Calculated properties

a-InGaZnO4 (low density, 5.53 g/cc), Ga atom (bonded to 4 O; to 5 O without the defect; 2.21 Å from the defect) at an O vacancy (charge +2; the missing O was bonded to 1 In, 2 Ga and 1 Zn; nearest metals Ga at 2.1 Å, Ga at 2.2 Å, In at 2.5 Å, Zn at 2.8 Å and Ga at 3.7 Å) by r²SCAN (remark: not checked against measurements; a learned potential made the glass; without the cell's charged background, about 0.2 eV higher per unit of positive charge; with the core hole its sign may differ) → initial-state Ga 1s binding-energy shift (relative to its element's mean in the defect-free film) 0.12 eV, initial-state Ga 1s binding-energy shift (relative to the same atom without the defect) 0.28 eV